First-principles data

Compound & Symmetry & Case & Method & Cell volume per atom [Å3/atom] \\
\hline
FeRhPtAu₅ & Pmm2, No. 25 & - & SOGGA & 15.5 \\
TaP & I4₁md, No. 109 & +1.6% strain applied along the [110] axis & LAK & 16.2 \\